Within r²SCAN+rVV10, Cr₂Se₂ICl (space group Pmm2) is found to have an E_exf per unit area of 16.1 meV/Å², an exfoliation energy E_exf of 49 meV per atom, a vacuum potential jump across the isolated layer of 0.65 eV and a monolayer total magnetic moment of 6 μB per formula unit.

Within r²SCAN+rVV10, NbV₃O₁₀ (space group P-4m2) is found to have an E_exf per unit area of 23.0 meV/Å², an exfoliation energy E_exf of 72 meV per atom, a single-layer ionization energy (IE) of 8.00 eV, a χ (monolayer) of 6.21 eV and a layer thickness d (between outermost atomic centres) of 2.17 Å.

Within r²SCAN+rVV10, aluminum monoselenide (space group C2/m) is found to have an E_exf per unit area of 13.1 meV/Å², an exfoliation energy E_exf of 63 meV per atom, a single-layer ionization energy (IE) of 5.33 eV and a χ (monolayer) of 3.41 eV.

Within r²SCAN+rVV10, silicon monoselenide (space group Imma) is found to have an E_exf per unit area of 11.7 meV/Å², an exfoliation energy E_exf of 40 meV per atom, an interlayer binding energy for an energetically more favourable stacking of 16.7 meV/Å², a single-layer ionization energy (IE) of 4.72 eV and a χ (monolayer) of 4.38 eV.

Within r²SCAN+rVV10, Ca₃HgCl₈ (space group R-3m) is found to have an E_exf per unit area of 10.8 meV/Å², an exfoliation energy E_exf of 51 meV per atom and a single-layer ionization energy (IE) of 8.08 eV.

Within r²SCAN+rVV10, HfGeSe₄ (space group Cmc2₁) is found to have an E_exf per unit area of 21.6 meV/Å², an exfoliation energy E_exf of 69 meV per atom and a single-layer ionization energy (IE) of 5.34 eV.

NbOCl2 (space group C2/m) was studied in r²SCAN+rVV10, where its E_exf per unit area equals 14.3 meV/Å², its exfoliation energy E_exf equals 46 meV per atom, its single-layer ionization energy (IE) equals 6.36 eV and its χ (monolayer) equals 5.38 eV.

Within r²SCAN+rVV10, Sr₂IrCu (space group R3m) is found to have an E_exf per unit area of 45.7 meV/Å², an exfoliation energy E_exf of 178 meV per atom, a density of states D(E_F) of the free-standing layer of 0.76 per eV per atom, a work function W of the 2D sheet of 2.97 eV and a monolayer total magnetic moment of 0.86 μB per formula unit.